Simulation summary

Task: estimate the DFT (r2SCAN) result for SrMnIrAs2 [I-4m2].
Answer: net magnetic moment 0.00 μB per atom

Task: estimate the DFT (r2SCAN) result for hexagonal Sc<sub>10</sub>As<sub>3</sub>P<sub>3</sub> [P-62m, #189].
Answer: net magnetic moment 0.00 μB per atom

Task: estimate the DFT (r2SCAN) result for monoclinic In<sub>2</sub>Pd<sub>8</sub>V [C2/m, #12].
Answer: net magnetic moment 0.00 μB per atom

Task: estimate the DFT (r2SCAN) result for orthorhombic CoNpC<sub>2</sub> [Amm2, #38].
Answer: net magnetic moment 0.00 μB per atom